1. ZnGa2S4 (P-42m): r2SCAN+rVV10 magnetic moment per atom 0.00 Bohr magnetons per atom
2. ReCu63 (Fm-3m): r²SCAN magnetic moment per atom 0.00 Bohr magnetons per atom
3. Ga3O3N (Imm2): r2SCAN+rVV10 magnetic moment per atom 0.00 Bohr magnetons per atom
4. Bi2GeTe4 (R3m): HSE06+D3 magnetic moment per atom 0.00 Bohr magnetons per atom
5. Ba2ZrSe2S2 (I4/mmm): r2SCAN+rVV10 magnetic moment per atom 0.00 Bohr magnetons per atom
6. Sr2GaSnN (P21/m): r2SCAN+rVV10 magnetic moment per atom 0.00 Bohr magnetons per atom
7. Rb3CuSe2 (R-3c): r2SCAN+rVV10 magnetic moment per atom 0.00 Bohr magnetons per atom
8. Ag3AsS4 (Pmn2_1): r2SCANh magnetic moment per atom 0.00 Bohr magnetons per atom